Simulation summary

a rock-salt CaO supercell with 1 of its 16 Ca atoms replaced by Mg (stress-free, space group Im-3m, pseudocubic axes a ≤ b ≤ c, single domain at 0 K and fixed strain) was studied in LDA (remark: not checked against measurements), where its secant permittivity along c between ±1 MV/cm equals 16.2, its induced dipole moment per unit volume along c in a 1 MV/cm field equals 1.35 μC/cm2 and its Wst (1 MV/cm, E ∥ c) equals 0.67 J/cm³.

gaseous AlMe(acac) (name: (acetylacetonato)(methyl)aluminium) was studied in CCSD(T)//ωB97X-D3(BJ) (remark: not checked against measurements; a ground state's spin is unsure), where its EA (adiabatic) equals 0.85 eV and its anion vertical detachment energy equals 1.12 eV.

Within DD-RSH-CAM, Re on Ca's site in CaF2 in Fm-3m is found to have a Re–F nearest-neighbour bond length for charge -5 of 2.92 Å and a magnitude of the Re displacement from its lattice site for defect charge -5 of 0.84 Å.

Within rev-vdW-DF2//r2SCAN+rVV10, the reaction FeCl2* + pyridine(g) → FeCl2(py)* (py = pyridine) at the added Fe atom (originally bonded to 4 Fe) on Fe(110) with an adatom (1.44 nm² cell) (remark: not checked against measurements; a state may be metastable) is found to have a reaction energy of ligand uptake of -2.84 eV.

Within r2SCAN on HSE06 geometries, a Be_Si-Ga_Si pair in 4H-SiC in P6₃mc, No. 186 (4H polytype, charge 0, spin 1/2, on the hexagonal site of Si and the hexagonal site of Si, about C1 symmetry, nucleus: Si with 4 C at 1.85 to 1.91 Å, 1.85 Å from the atom with the most spin) (remark: not fully relaxed; probably depends on the cell's size; the isotropic part lacks core polarization) is found to have an isotropic hyperfine interaction with the ²⁹Si nucleus of 10.8 MHz and a b(²⁹Si) (A∥ = a + 2b) of -0.66 MHz.

Within r2SCAN+rVV10, an unsupported 6-cation-layer HfO₂ (001) slab cleaved from the antipolar Pbca phase (indexed to 10.0 Å × 5.2 Å × 5.0 Å, uncovered surfaces, 1 La for Hf and 1 H_i per 52 Å² of cell area, dopants in the outermost cation layer) (remark: not checked against measurements; the k-mesh can miss a band edge) is found to have an ionization potential (IP) at the face nearest the dopants of 5.69 eV, an ionization energy at the surface far from the dopants of 7.08 eV, an electron affinity Eea of the film face nearer the dopant atoms of 1.67 eV, an EA (far face) of 3.06 eV and a calculated E_gap (counting any surface states) of 4.02 eV.

The etch step (*O)SiF3 + HF(g) + HF(g) → *OH + HF(g) + SiF4(g) (HF breaking the last Si-O back bond, with a second HF as the proton's relay; once the site has reacted with 2 HF; the site also has a dative bond to *NH2) on amorphous Si₂N₂O with NH₂, OH and NH surface densities of 1.7, 3.4 and 3.4 nm⁻², respectively (Si centre, initial d(Si–F) = 1.64, 1.64, 1.67 Å, d(Si–N) = 1.75 Å, d(Si–O) = 1.77 Å, breaking the bond initially 1.77 Å long, 1.18 nm² cell) was studied in rev-vdW-DF2//r2SCAN+rVV10 (remark: not checked against measurements; its edge-sharing tetrahedra may be unusually reactive; one patch of a glass that a learned potential made; one site of one small amorphous model; the reference surface relaxed to a lower form; the surface is metastable, as it has a lower form), where its reaction energy from separated reactants to separated products equals -0.32 eV.

Within HSE06, a B_Si-Naᵢ pair in quartz (SiO₂) in P3₂21, No. 154 (charge -1, spin 1/2, about C1 symmetry, nucleus: O with 2 Si at 1.61 to 1.71 Å, 1.71 Å from the atom with the most spin) (remark: this charge is never the stable one) is found to have a Fermi contact hyperfine coupling a_iso of ¹⁷O of -119 MHz, a ¹⁷O anisotropic hfi parameter (A∥ − a)/2 of -22.8 MHz, a nuclear quadrupole coupling constant of ¹⁷O of -3.79 MHz, an asymmetry parameter η of 0.84, a Voronoi atomic spin population ρ of 0.148 electrons and a net s-electron spin within the atom's projector augmented-wave sphere of 0.013 electrons.